When tetragonal intermetallic SrZnAl₃ [No. 119] is calculated with DFT-r2SCAN, the abs(C_Q) for Zn is 10.5 MHz and the highest-frequency Zn NQR line is 3.16 MHz.
We ran DFT-r2SCAN on orthorhombic intermetallic La₅Ni₆ [No. 65] and found that its DOS at E_F is 0.88 per eV per atom.
When tetragonal intermetallic Ca₃MgAu₄ [No. 123] is calculated with DFT-r2SCAN, the minimum magnesium–gold bond distance d_min is 2.90 angstrom and the minimum calcium–gold bond distance d_min is 3.11 angstrom.
We ran r2SCAN+U shifted to the HSE06 gap on monoclinic FeH₂P₂O₇ [No. 15] and found that its long-wavelength refractive index is 1.63, its high-frequency dielectric constant is 2.67, its real part of the complex refractive index at 589 nm is 1.65, its optical anisotropy Δn in the long-wavelength limit is 0.079, its optical anisotropy Δn (589 nm) is 0.082 and its Abbe number V_d is 69.
When tetragonal intermetallic Ag₉Ga₂Sn [No. 123] is calculated with DFT-r2SCAN, the intraband plasma frequency is 7.18 eV, the root-mean-square Fermi velocity is 10.8 ×10⁵ m/s, the product of electrical resistivity ρ and carrier mean free path λ is 10.7 ×10⁻¹⁶ Ω m², the plasma frequency along the direction where it is lowest is 6.65 eV, the maximum plasma frequency is 7.43 eV and the figure of merit ρλ along the optimal transport axis is 10.1 ×10⁻¹⁶ Ω m².
When C4H6N4O [P21/c] is calculated with r2SCAN+rVV10, the m* of holes at 3° from the a-axis is 4.9 mₑ, the hole effective mass along the b axis is 11 mₑ and the hole effective mass at 3° from the normal to the ab plane is 17 mₑ.
We ran DFT-r2SCAN on tetragonal La₂Sc₂Ge₂C [No. 139] and found that its lanthanum electric field gradient (V_zz) is -8.18 ×10²¹ V/m², its lanthanum electric field gradient (EFG) asymmetry parameter is 0.00, its abs(C_Q) for La is 40.8 MHz, its highest-frequency La NQR line is 8.74 MHz, its scandium electric field gradient (V_zz) is -10.5 ×10²¹ V/m² and its scandium electric field gradient (EFG) asymmetry parameter is 0.00.
We ran DFT-r2SCAN on monoclinic intermetallic BaAu₁₁Al [No. 12] and found that its density of states at the Fermi energy including spin-orbit interaction is 0.27 per eV per atom.
When monoclinic magnesium cadmium neptunium oxide (MgCd₂NpO₆) [No. 14] is calculated with DFT-r2SCAN, the electron effective mass is 10.00 mₑ.
We ran DFT-r2SCAN on rhombohedral lead gadolinium bismuth oxide (Pb₄Gd₃BiO₁₄) [No. 166] and found that its m_e* (∥ ab) is 0.64 mₑ and its electron mass parallel to the c-axis is 0.46 mₑ.
We ran DFT-r2SCAN on Y3AlN [Cmcm] and found that its average volume per atom is 22.1 Å³/atom.
When tetragonal intermetallic Mn₂RuIr [No. 123] is calculated with DFT-r2SCAN, the max. atomic-sphere spin moment m_s is 3.38 μ_B, the avg. spin splitting (VBM − 1 eV to VBM) is 0.145 eV, the splitting between spin-up and spin-down bands averaged over the bottom 1 eV of empty states is 0.11 eV and the stabilization energy of the best altermagnetic state over the best competing magnetic state is 13 meV per magnetic atom.
When orthorhombic rubidium potassium titanium chloride (Rb₂KTiCl₆) [No. 71] is calculated with r2SCAN+U+rVV10 shifted to the HSE06 gap, the long-wavelength refractive index is 1.66, the high-frequency dielectric constant is 2.76, the real part of the complex refractive index at 589 nm is 1.69, the optical anisotropy Δn in the long-wavelength limit is 0.014, the optical anisotropy Δn (589 nm) is 0.016 and the threshold energy for direct absorption of 1 per micrometer is 2.90 eV.
We ran DFT-HSE06 on Cd3CoCl8 [R-3m] and found that its calculated smallest direct gap is 4.41 eV.
When RaPb3Br8 [Pm-3m] is calculated with r2SCAN+rVV10, the energy spacing of the two uppermost valence bands is 0.00 eV.
We ran DFT-r2SCAN on rhombohedral intermetallic BaCa₂La [No. 160] and found that its C_abs/V of a small sphere in water (400–700 nm) is 35 μm²/μm³ and its C_abs/V of a small sphere in water (700–1350 nm) is 6.3 μm²/μm³.